Calculated properties

r²SCAN gives calcium pyroarsenate (space group P-1) an average QTAIM charge of Ca of 1.66 e, an average QTAIM charge of As of 2.83 e and an average QTAIM charge of O of -1.28 e.
r²SCAN gives ScMg2Al (space group Cmcm) an electron occupation of the 3d subshell per scandium atom of 2.2, a normalized first moment of the occupied Sc 3d projected density of states about EF of -1.28 eV, an electron occupation of the 3p subshell per aluminum atom of 3.3 and a normalized first moment of the occupied Al 3p projected density of states about EF of -2.17 eV.
r²SCAN gives Ba2CuAu2 (space group C2/m) a zz component of the Cu electric-field-gradient tensor in its principal axis system of 5.33 ×10²¹ V/m², a quadrupole asymmetry parameter for copper of 0.14, a magnitude of e²qQ/h at the Cu site of 28.4 MHz and a highest-frequency Cu NQR line of 14.2 MHz.
r²SCAN gives DyNi2Ga3 (space group P6/mmm) an electronic DOS at the Fermi energy of 0.35 per eV per atom.
r²SCAN+rVV10 shifted to the HSE06 gap gives C20H12B2Br2 (space group P21/c) a n(589 nm) at 21° from the a axis of 1.85, a refractive index nb at 589 nm of 2.37 and an index of refraction at 589 nm for light polarized 24° from the c-axis of 2.78.
r²SCAN+rVV10 predicts that Ag2AuSiSe4 (space group I-42m) has an electronic DOS at the Fermi energy of 0.83 per eV per atom.
r²SCAN+rVV10 gives LaYAsTe (space group R3m) a zz component of the As electric-field-gradient tensor in its principal axis system of 0.75 ×10²¹ V/m², a quadrupole asymmetry parameter for arsenic of 0.00, a magnitude of e²qQ/h at the As site of 5.61 MHz, a highest-frequency As NQR line of 2.80 MHz, a zz component of the Te electric-field-gradient tensor in its principal axis system of 1.33 ×10²¹ V/m² and a quadrupole asymmetry parameter for tellurium of 0.00.
r²SCAN gives AlTiVO6 (space group P42nm) an average QTAIM atomic volume of Al of 3.2 Å^3, an average QTAIM atomic volume of Ti of 6.8 Å^3, an average QTAIM atomic volume of V of 6.1 Å^3 and an average QTAIM atomic volume of O of 11.8 Å^3.